When the second transition state in the aqueous cleavage of the Si-H bond of Si(GeH3)(SiH3)(OH)-H (a cluster model of SiGe) by HF2⁻ (3 further explicit waters, etchant at 1 mol/L, associative path; at this point: Si-H breaks and H transfer) is calculated with B3LYP-D4/C-PCM, the Si–H_LG distance (LG: leaving group) is 1.803 Å and the magnitude of the imaginary vibrational frequency is 316 cm-1.
We ran ωB97X-D3(BJ) on the gas-phase ligand exchange SiH3N(CH3)2 + SiH3N(CH3)2 → SiH2(N(CH3)2)2 + SiH4 and found that its Si-H distance (reacting bond in the reactant) is 1.49 Å, its Si-H Mayer bond order (reacting bond in the reactant) is 0.95, its Si-N distance (reacting bond in the reactant) is 1.72 Å, its Si-N Mayer bond order (reacting bond in the reactant) is 1.11 and its Hirshfeld charge on the Si in the reactant is 0.34 e.
We ran ωB97X-D3(BJ) on the gas-phase insertion TS for SiH3N(CH3)2 + SiF2 → CH3N(CH3)SiH2SiHF2 (reaction path with 2S+1 = 1) and found that its distance between the Si and H atoms of the bond being broken is 1.74 Å, its Mayer bond order (MBO) of the Si–H bond being broken is 0.43, its length of the forming Si–Si bond is 2.40 Å, its MBO of the forming Si–Si bond is 0.79, its Si-H distance (forming bond) is 1.75 Å and its Si–H Mayer bond order (forming bond) is 0.49.
We ran B3LYP-D4/C-PCM on the first transition state in the aqueous cleavage of the Si-H bond of SiH(SiH3)2-H (a cluster model of silicon) by HF2⁻ (3 further explicit waters, etchant at 1 mol/L, associative path; at this point: Si-F forms and 2 H transfers) and found that its Si–H_LG distance (LG: leaving group) is 1.487 Å, its magnitude of the imaginary vibrational frequency is 146 cm-1, its Si-F distance (forming bond) is 2.099 Å and its angle between the forming bond and the leaving-group bond is 83 °.
When gaseous SiH2(OSiMe3) (name: dihydrido(trimethylsiloxo)silicon) is calculated with ωB97X-D3(BJ), the Si–H distance (center to ligand) is 1.492 Å, the Si–O distance (center to ligand) is 1.634 Å, the H-Si-H angle (at the central atom) is 110 degrees, the smallest H-Si-O angle (at the central atom) is 108 degrees and the largest H-Si-O angle (at the central atom) is 110 degrees.
When gaseous SiH(OH) (name: hydrido(hydroxo)silicon) is calculated with ωB97X-D3(BJ), the Si–H distance (center to ligand) is 1.525 Å, the Si–O interatomic distance is 1.659 Å and the θ_H-Si-O is 95 °.
We ran ωB97X-D3(BJ) on gaseous SiHFCl2⁺ (doublet, cation of: dichlorofluorosilane) and found that its Si–H interatomic distance is 1.455 Å, its Si–F interatomic distance is 1.551 Å, its Si–Cl distance (center to ligand) is 2.074 Å, its Cl–Si–Cl angle is 80 °, its θ_Cl-Si-F is 112 ° and its θ_Cl-Si-H is 116 °.
When gaseous SiHF3⁻ (doublet, anion of: trifluorosilane) is calculated with ωB97X-D3(BJ) (remark: the ion is at best metastable), the Si–H interatomic distance is 1.508 Å, the shortest Si–F bond length (central atom to ligand) is 1.653 Å, the maximum centre-to-ligand Si–F distance is 1.707 Å, the minimum F-Si-F angle is 94 °, the maximum bond angle θ(F-Si-F) is 166 ° and the minimum F-Si-H angle is 94 °.
When the first transition state in the aqueous cleavage of the Si-H bond of SiH2(GeH3)-H (a cluster model of SiGe) by HF (3 further explicit waters, etchant at 1 mol/L, associative path; at this point: Si-F forms and 2 H transfers) is calculated with B3LYP-D4/C-PCM, the Si–H_LG distance (LG: leaving group) is 1.492 Å, the magnitude of the imaginary vibrational frequency is 435 cm-1, the Si-F distance (forming bond) is 1.898 Å and the angle between the forming bond and the leaving-group bond is 87 °.
We ran ωB97X-D3(BJ) on the gas-phase transition state leading from RhCl3 and SiH4 to the oxidative-addition product RhH(SiH3)Cl3 (singlet channel, step 1 out of 2) and found that its d(Si–H) for the bond broken by the reaction is 1.55 Å, its MBO of the Si–H bond that breaks in the reaction is 0.59, its Rh–Si separation for the bond created by the reaction is 2.83 Å, its Rh–Si Mayer BO (bond made in the reaction) is 0.27, its Rh–H separation for the bond created by the reaction is 1.74 Å and its Rh–H Mayer BO (bond made in the reaction) is 0.34.
We ran B3LYP-D4/C-PCM on the fifth transition state in the aqueous cleavage of the Si-H bond of Si(SiH3)(NH2)(OH)-H (a cluster model of silicon with nitrogen) by F⁻ (3 further explicit waters, etchant at 1 mol/L, associative path; at this point: H transfer) and found that its Si–H_LG distance (LG: leaving group) is 3.516 Å and its magnitude of the imaginary vibrational frequency is 1057 cm-1.
We ran B3LYP-D4/C-PCM on the first transition state in the aqueous cleavage of the Si-H bond of SiHF2-H by HF (3 further explicit waters, etchant at 1 mol/L, associative path; at this point: Si-F forms and 2 H transfers) and found that its Si–H_LG distance (LG: leaving group) is 1.463 Å, its magnitude of the imaginary vibrational frequency is 100 cm-1, its Si-F distance (forming bond) is 2.461 Å and its angle between the forming bond and the leaving-group bond is 75 °.
We ran ωB97X-D3(BJ) on the transition state of the gas-phase ligand exchange MoH2Cp2 + SiH2I2 → MoHCp2I + SiH3I (reaction path with 2S+1 = 1) and found that its Si-H distance (forming bond) is 1.48 Å and its Si–H Mayer bond order (forming bond) is 0.75.
We ran B3LYP-D4/C-PCM on the first intermediate in the aqueous cleavage of the Si-H bond of SiH(SiH3)2-H (a cluster model of silicon) by OH⁻ (3 further explicit waters, etchant at 1 mol/L, associative path; at this point: adduct) and found that its Si–H_LG distance (LG: leaving group) is 1.497 Å, its silicon–oxygen distance in the new bond is 1.910 Å and its angle of the new bond relative to the bond to the leaving group is 85 °.
When the second intermediate in the aqueous cleavage of the Si-H bond of Si(SiH3)(CH3)(OH)-H (a cluster model of silicon with carbon) by F⁻ (3 further explicit waters, etchant at 1 mol/L, associative path; at this point: with the bond broken and a new group on the center) is calculated with B3LYP-D4/C-PCM, the Si–H_LG distance (LG: leaving group) is 3.458 Å, the silicon–fluorine distance in the new bond is 1.654 Å and the angle of the new bond relative to the bond to the leaving group is 89 °.
When the first transition state in the aqueous cleavage of the Si-H bond of Si(OH)2F-H by F⁻ (3 further explicit waters, etchant at 1 mol/L, associative path; at this point: Si-F forms) is calculated with B3LYP-D4/C-PCM, the Si–H_LG distance (LG: leaving group) is 1.465 Å, the magnitude of the imaginary vibrational frequency is 137 cm-1, the Si-F distance (forming bond) is 2.279 Å and the angle between the forming bond and the leaving-group bond is 77 °.
When the intermediate in the aqueous cleavage of the Si-H bond of Si(GeH3)(SiH3)(OH)-H (a cluster model of SiGe) by HF2⁻ (3 further explicit waters, etchant at 1 mol/L, associative path; at this point: adduct) is calculated with B3LYP-D4/C-PCM, the Si–H_LG distance (LG: leaving group) is 1.487 Å, the silicon–fluorine distance in the new bond is 1.792 Å and the angle of the new bond relative to the bond to the leaving group is 90 °.
When the entrance-channel complex of the gas-phase SiH4 + O → SiH3 + OH abstraction (multiplicity = 3) is calculated with ωB97X-D3(BJ), the d(Si–H) for the bond broken by the reaction is 1.48 Å, the MBO of the Si–H bond that breaks in the reaction is 0.96, the O–H separation for the bond created by the reaction is 3.17 Å and the O–H Mayer BO (bond made in the reaction) is 0.00.
We ran B3LYP-D4/C-PCM on the second transition state in the aqueous cleavage of the Si-H bond of SiH2(GeH3)-H (a cluster model of SiGe) by F⁻ (3 further explicit waters, etchant at 1 mol/L, associative path; at this point: Si-H breaks and H transfer) and found that its Si–H_LG distance (LG: leaving group) is 2.033 Å and its magnitude of the imaginary vibrational frequency is 542 cm-1.
We ran ωB97X-D3(BJ) on the ligand redistribution SiCl(CH3)3(g) + BH3(g) → SiH(CH3)3(g) + BH2Cl(g) and found that its length of the newly formed Si–H bond in the first product is 1.49 Å, its Mayer bond index for the Si-H bond formed in the first product is 0.94 and its partial atomic charge (Hirshfeld) on Si in product 1 is 0.36 e.
When the transition state in the aqueous cleavage of the Si-H bond of SiH2(SiH3)-H (a cluster model of silicon) by water (3 further explicit waters, in pure water, direct path with no adduct; at this point: Si-O forms, Si-H breaks and 4 H transfers) is calculated with B3LYP-D4/C-PCM, the Si–H_LG distance (LG: leaving group) is 1.677 Å, the magnitude of the imaginary vibrational frequency is 472 cm-1, the Si-O distance (forming bond) is 1.818 Å and the angle between the forming bond and the leaving-group bond is 173 °.
We ran B3LYP-D4/C-PCM on aqueous Si(SiH3)(CH3)(OH)-H (before any attack on the bond shown by the dash) and found that its Si–H_LG distance (LG: leaving group) is 1.492 Å.
We ran ωB97X-D3(BJ) on the transition structure for MoH(O)(SiH3O)Cl2 formation by gas-phase addition of SiH4 to MoO2Cl2 (reaction path with 2S+1 = 1) and found that its distance between the Si and H atoms of the bond being broken is 1.71 Å, its Mayer bond order (MBO) of the Si–H bond being broken is 0.40, its Mo-H distance (forming bond) is 1.80 Å, its Mo–H Mayer bond order (forming bond) is 0.52, its Si-O distance (forming bond) is 1.93 Å and its Si–O Mayer bond order (forming bond) is 0.57.
When gaseous SiH(OEt)3⁺ (doublet, cation of: triethoxysilane) is calculated with ωB97X-D3(BJ), the Si–H distance (center to ligand) is 1.465 Å, the shortest Si–O bond length (central atom to ligand) is 1.596 Å, the maximum centre-to-ligand Si–O distance is 1.787 Å, the minimum H-Si-O angle is 102 °, the maximum H–Si–O valence angle is 119 ° and the minimum O-Si-O angle is 100 °.